Calculated properties

r²SCAN+rVV10 run on reconstructed amorphous Si₃N₄ containing F and NH, after uptake of 5.2 HF per nm², 1.16 nm² cell (remark: a rebuilt layer, which a real surface needn't reach; from a provisional projection; one patch of a glass that a learned potential made) finished: average Si-N back-bond ICOHP before surface modification (bonds that stay intact, surface Si that receives 1 added F) = -7.86 eV, mean ICOHP of remaining silicon–nitrogen back bonds after the modification at surface Si attached to 1 added F = -7.93 eV
r²SCAN+rVV10 run on initially unpassivated ZrN(100) with hydrogen adsorbed to an areal density of 19.1 atoms/nm², 0.84 nm² cell (remark: a rebuilt layer, which a real surface needn't reach; from a provisional projection) finished: average Zr-N back-bond ICOHP before surface modification (bonds that stay intact, surface Zr that receives 1 added H) = -3.44 eV, mean ICOHP of remaining zirconium–nitrogen back bonds after the modification at surface Zr attached to 1 added H = -3.45 eV